Calculated properties

Compound & Theory & Remark & Φ$_{Bn}$ [eV] & Φ$_{Bp}$ [eV] \\
\hline
V$_{2}$AlC(0001) on a CuGaS$_{2}$(110) substrate & r²SCAN+rVV10 with HSE06 band edges & this method failed a lab check: a barrier's change between two metals on one substrate & 0.749 & 1.43 \\